Calculated properties

MgSiO3 [Pbca], Cr on Si's site by r2SCAN, against HSE06's band edges => defect's donor level, below the conduction-band bottom 4.86 eV, defect's acceptor level, above the valence-band top 4.29 eV, defect's deepest level, from the nearer band edge 2.48 eV
intermetallic Cs2K7 [R-3m, rhombohedral] by r²SCAN => density 1.09 g/cm³, energy above competing phases 24 meV/atom, cohesive energy 0.79 eV/atom, states at Fermi level 0.82 per eV per atom
intermetallic Rh5Sn3 [Pbam, orthorhombic] by r²SCAN => magnetic moment 0.0 μB per atom
Y3HfN4 (yttrium hafnium nitride) [Cmmm, orthorhombic], neutral V_N by r²SCAN => change of the net moment by a vacancy 0.00 μB
Ag24Sb7CS32 [Cm, monoclinic] by r2SCANh => volume 23 Å³ per atom
PbTb2Te4 (lead terbium telluride) [P2/m, monoclinic] by r2SCAN+rVV10 => density 6.95 g/cm³, energy above competing phases 35 meV/atom
Y16Hf15TiO56 (yttrium hafnium titanium oxide) [R-3m, rhombohedral] by r²SCAN => magnetic moment 0.0 μB per atom
SrPb7Al16Te32 (strontium lead aluminum telluride) [I422, tetragonal] by HSEsol => density 5.76 g/cm³, energy above competing phases 5 meV/atom